DFT results

| formula | space group | functional | remark | magnetic moment per atom [μB/atom] |
|---|---|---|---|---|
| wulfenite (PbMoO4) | I4_1/a, tetragonal | r²SCAN+rVV10 | - | 0.0 |
| ErNi2Sn2 | P2_1/m, monoclinic | DFT-r2SCAN | 4f moments left out | 0.0 |
| Mo2SCl2 | Cmcm | r²SCAN+rVV10 | - | 0.0 |
| BaAg2Cl4 | I422, tetragonal | DFT-r2SCAN | - | 0.0 |
| CdZnSnF6 | P-42_1m, tetragonal | DFT-r2SCAN | - | 0.0 |
| Al2H3F3 | R-3, rhombohedral | DFT-r2SCAN | - | 0.0 |
| DyMgCoNi3 | R3m, rhombohedral | DFT-r2SCAN | 4f moments left out | 0.4 |
| Ba2PdTe | R-3m, rhombohedral | r²SCAN+rVV10 | - | 0.0 |
| LuAgTe2 | P-42_1m, tetragonal | r²SCAN+rVV10 | - | 0.0 |
| Ir3Ga | I4/mmm | DFT-r2SCAN | - | 0.0 |
| SrLa2Au3Si3 | P-6m2, hexagonal | DFT-PBE | - | 0.0 |
| Na3ScBr6 | P-31c, trigonal | r²SCAN+rVV10 | - | 0.0 |